Task: estimate the DFT (PBE) result for the (110) surface of ScAg2Al (space group No. 225) (6.9 Å thick film).
Answer: vacuum work function 3.60 eV